Bi2S6O21 [P-1] was studied in r2SCAN+rVV10, where its bulk over shear modulus equals 1.82, its longitudinal sound speed equals 3.93 km/s, its transverse sound speed equals 2.21 km/s, its mean sound speed equals 2.46 km/s, its Debye temperature equals 311 K and its minimum lattice thermal conductivity equals 0.84 W/(m K).